Computed values

| Compound | Case | Method | Remark | Result |
|---|---|---|---|---|
| BaZrO3(100)/Ag(100) | - | r2SCAN+rVV10 | it rests on a soft mode; an idealized interface; this method failed its lab check | inverse areal capacitance of the interface with ions free to relax 1.6 m²/F; interface contribution to EOT (relaxed ions) 0.5 angstrom |
| Ru2Si(001)/SnO2(110) | - | r2SCAN+rVV10 with HSE06 band edges | this method failed a lab check: a barrier's change between two metals on one substrate | n-type SBH -0.23 eV; p-type SBH 3.08 eV |
| Rh(100) contact to single-layer WSi2N4 | - | r2SCAN+rVV10 with HSE06 band edges | this method failed a lab check: a barrier's change between two contacts, against spectra | n-type SBH 1.033 eV; p-type SBH 1.661 eV |
| Zn_Ge at the GaAs/Ge(001) heterointerface | sheet concentration of 1.55×10¹⁴ atoms/cm² | HSE | - | ΔE_seg (bulk Ge → interface) -0.71 eV |
| Si/SiGe (Ge fraction 0.65625), (001) orientation, at the in-plane lattice constant of Ge | - | HSE06 with spin–orbit coupling | - | ΔE_c (Si0.34375Ge0.65625 relative to Si) 0.589 eV; ΔE_v (Si relative to Si0.34375Ge0.65625) -0.321 eV; calculated bandgap of Si 0.469 eV; calculated bandgap of Si0.34375Ge0.65625 0.737 eV |
| LaAlO3/Na0.5Ag0.5TaO3, (001) orientation, at the in-plane lattice constant of Na0.5Ag0.5TaO3 | - | a dielectric-dependent hybrid with spin–orbit coupling | this method failed a lab check: barrier for electrons | ΔE_c (Na0.5Ag0.5TaO3 relative to LaAlO3) -1.418 eV |
| Cmc21 BaMgF4(010) on P63/mmc WS2(0001) | - | r2SCAN+rVV10 with HSE06 band edges | - | ΔE_v (BaMgF4 relative to WS2) -4.78 eV; ΔE_c (BaMgF4 relative to WS2) 3.18 eV |
| YScO3/SrHf0.5Ti0.5O3, (001) orientation, at the in-plane lattice constant of SrTiO3 | - | a dielectric-dependent hybrid with spin–orbit coupling | this method failed a lab check: barrier for electrons | ΔE_c (SrHf0.5Ti0.5O3 relative to YScO3) -2.491 eV |